First-principles data

DFT (r2SCAN) gives diffusion of the N self-interstitial along the (11-22) twin boundary in WC-type TaN (remark: not checked against measurements) a defect segregation energy, E<sub>seg</sub>, from the TaN bulk to the boundary (negative for attraction) of -5.29 eV.